First-principles data

Q: What does optB88-vdW give for a neutral Si interstitial in SnSi5C4Ge2 (space group P1) (24-atom cell, from the pure elements) (remark: doubtful: it includes the strain energy of another functional's geometry)?
A: The ΔEf is 3.79 eV.

Task: estimate the DFT-r2SCAN result for a neutral V_Ni center (site 2 of 3) in Pt5Ni3Ge2Si6 (space group Pm, no. 6) (32-atom cell, from the pure elements) (remark: doubtful: it includes the strain energy of another functional's geometry).
Answer: ΔEf 1.57 eV

Task: estimate the SevenNet-l3i5 (machine-learned potential) result for a neutral S_i center in Zn2SSe (space group R3m, no. 160) (28-atom cell, from the pure elements).
Answer: ΔEf 1.78 eV

Task: estimate the PET-OMat-S (machine-learned potential) result for a neutral V_N center (next to 6 Al) in Al3GaN4 (space group Pm-3m, no. 221) (32-atom cell, from the pure elements).
Answer: ΔEf 4.53 eV

Q: What does DFT-PBEsol give for a neutral Cl_Br center in Na2BrCl (space group P4/mmm, no. 123) (32-atom cell, from the pure elements)?
A: The ΔEf is -0.36 eV.

Task: estimate the DFT-PBEsol result for a neutral O vacancy (2-fold site) in Sr3As2O8 (space group R-3m) (52-atom cell, from the pure elements) (remark: doubtful: it includes the strain energy of another functional's geometry).
Answer: ΔEf 2.71 eV

Q: What does SevenNet-l3i5 (machine-learned potential) give for a neutral F interstitial in BN (space group P-6m2) (36-atom cell, N-rich) (remark: doubtful: it includes the strain energy of another functional's geometry)?
A: The ΔEf is -1.05 eV.

Q: What does SCAN give for a neutral V_Nb center (next to 6 N) in Nb3CN2 (space group P-6m2, no. 187) (24-atom cell, from the pure elements) (remark: doubtful: it includes the strain energy of another functional's geometry)?
A: The ΔEf is 3.99 eV.

Task: estimate the DFT-PBE result for a neutral Bi vacancy in AgBiS2 (space group R-3m) (28-atom cell, from the pure elements) (remark: doubtful: it includes the strain energy of another functional's geometry).
Answer: ΔEf 1.40 eV

Task: estimate the DFT-PBEsol result for a neutral Ta_i center in TaNbC (space group P3m1, no. 156) (27-atom cell, from the pure elements).
Answer: ΔEf 7.89 eV

Task: estimate the MACE-MPA-0 (machine-learned potential) result for a neutral V_As center in rock-salt LaAs (space group Fm-3m, no. 225) (54-atom cell, As-rich).
Answer: ΔEf 2.67 eV

Q: What does PET-OMAD-S (machine-learned potential) give for a neutral V_Cu center in RuCu2Al6 (space group P-3m1, no. 164) (36-atom cell, from the pure elements)?
A: The ΔEf is 0.78 eV.

Task: estimate the DFT-PBE result for a neutral S-on-Se antisite in Zn2Hg2S3Se (space group Pmm2) (32-atom cell, from the pure elements).
Answer: ΔEf -0.05 eV

Task: estimate the DFT-PBEsol result for a neutral N vacancy (site 2 of 2) in orthorhombic MgGeN2 (space group Pna21) (32-atom cell, from the pure elements).
Answer: ΔEf 3.24 eV

Q: What does rev-vdW-DF2 give for a neutral V_Te center in Hf3S2Se3Te (space group P3m1, no. 156) (36-atom cell, from the pure elements) (remark: doubtful: it includes the strain energy of another functional's geometry)?
A: The ΔEf is 2.94 eV.

Task: estimate the PW91 result for a neutral N_i center in InN (space group F-43m, no. 216) (32-atom cell, N-rich) (remark: doubtful: it includes the strain energy of another functional's geometry).
Answer: ΔEf 3.78 eV

Task: estimate the DFT-r2SCAN result for a neutral V_Al center (site 4 of 5) in InAl5N6 (space group Cm, no. 8) (36-atom cell, from the pure elements).
Answer: ΔEf 9.23 eV

Task: estimate the rev-vdW-DF2 result for a neutral Mo vacancy (site 2 of 2) in Mo3SnS8 (space group P-6m2) (36-atom cell, from the pure elements).
Answer: ΔEf 5.83 eV

Q: What does LAK give for a neutral S_Se center (next to 3 W) in WHfS2Se2 (space group P3m1, no. 156) (24-atom cell, from the pure elements) (remark: doubtful: it includes the strain energy of another functional's geometry)?
A: The ΔEf is -0.46 eV.

Q: What does SevenNet-0+D3(BJ) (machine-learned potential) give for a neutral Se_S center (site 3 of 4) in MgZn4S4Se (space group Cm, no. 8) (30-atom cell, from the pure elements)?
A: The ΔEf is 0.39 eV.

Task: estimate the PET-MAD-S 1.6 (machine-learned potential) result for a neutral Te-on-Pb antisite in Pb2STe (space group R-3m) (28-atom cell, from the pure elements).
Answer: ΔEf 2.14 eV

Task: estimate the DFT (LDA) result for a neutral O interstitial in Cu2Zn (space group I4/mmm) (27-atom cell, from the pure elements) (remark: doubtful: it includes the strain energy of another functional's geometry).
Answer: ΔEf -0.79 eV

Task: estimate the DFT-PBE result for a neutral V_O center in B1 CdO (32-atom cell, O-rich).
Answer: ΔEf 2.57 eV

Task: estimate the SevenNet-0 (machine-learned potential) result for a neutral V_Li center in Na2LiF3 (space group P-3m1, no. 164) (24-atom cell, from the pure elements).
Answer: ΔEf 6.14 eV